DFT results

1. NiPt2Ag5 (Cmmm): DFT (PBEsol) formation energy 0.09 eV per atom
2. (100)-oriented Ga2 Mn3 Zn2 surface (#12), 13.4 Å thick: PBEsol+DMFT computed band gap 0.00 eV